Calculated properties

With GGA-PBEsol, we obtain for O on C's site in 4H-SiC (P63mc) (4H polytype, hexagonal (h) C site, charge +1, 1 unpaired electron) (remark: from a small supercell, whose images affect the defect strongly) a nearest-neighbor O–Si distance of 1.87 Å, a k_stretch(O–Si) for the nearest Si of 2.0 eV/Å², an interatomic distance r(O–Si) to the 2nd through 3rd closest Si atoms of 1.89 Å, a bond-stretching force constant between oxygen and each of its 2nd to 3rd closest silicon atoms of 1.1 eV/Å², a 4th shortest O–Si interatomic distance of 2.43 Å and a spring constant along the line from oxygen to the 4th closest silicon atom of 0.0 eV/Å².